LuMn₆Sn₆ (space group P6/mmm), substitutional lead on the tin site (site 2 of 3), site fraction 1/18 by DFT-PBEsol -> substitution energy 0.90 eV
Ba₂Mg₆In (space group C2/m), substitutional lanthanum on the barium site, site fraction 1/8 by rev-vdW-DF2 (remark: doubtful: it includes the strain energy of another functional's geometry) -> substitution energy 0.19 eV
SrWO₄ (space group C2/c), substitutional gallium on the tungsten site, site fraction 1/4 by DFT-r2SCAN (remark: doubtful) -> substitution energy 9.20 eV
MoRuCoSi₃ (space group R3m), substitutional tungsten on the molybdenum site (4-fold site), site fraction 1/6 by MACE-MPA-0 (machine-learned potential) -> substitution energy 0.21 eV
Ga₃Al₅P₈ (space group Amm2), substitutional zinc on the gallium site (site 2 of 2), site fraction 1/6 by DFT-PBEsol -> substitution energy 1.09 eV
LaCu3S3 (space group R-3), Bi substituting for S, 1 in 12 by DFT-PBEsol -> substitution energy 3.03 eV
Ag₄InBi (space group F4̄3m), substitutional aluminum on the indium site, site fraction 1/4 by DFT-HSE06 (remark: doubtful: it includes the strain energy of another functional's geometry) -> substitution energy 0.72 eV
CdI2-type SiS2 (space group P-3m1), Ir substituting for Si, 1 in 9 by rVV10 (remark: doubtful) -> substitution energy 0.25 eV
NbIrCu4 (space group F-43m), Pd substituting for Cu, 1 in 16 by DFT (LDA) (remark: doubtful: it includes the strain energy of another functional's geometry) -> substitution energy 0.34 eV
GaAl2Sb3 (space group P2), Pb substituting for Ga, 1 in 4 by r²SCAN+rVV10+SOC (remark: doubtful: it includes the strain energy of another functional's geometry) -> substitution energy 1.27 eV
RbAu₃Si (space group R3), substitutional germanium on the silicon site, site fraction 1/7 by r²SCAN+rVV10 -> substitution energy 0.21 eV
Ga₃Al₅P₄As₄ (space group P1), substitutional silicon on the gallium site (site 3 of 3), site fraction 1/6 by DFT-PBEsol (remark: doubtful) -> substitution energy 1.23 eV
InNiSn (space group F4̄3m), substitutional copper on the nickel site, site fraction 1/8 by DFT-PBEsol -> substitution energy 0.57 eV
AuCu I, substitutional silicon on the copper site, site fraction 1/16 by r²SCAN+SOC -> substitution energy 0.63 eV
B20 PdAl, substitutional lithium on the palladium site, site fraction 1/16 by r²SCAN-L (remark: doubtful: it includes the strain energy of another functional's geometry) -> substitution energy 1.08 eV
L12 Pt₃Sn, substitutional calcium on the tin site, site fraction 1/8 by DFT-HSE06 -> substitution energy -0.44 eV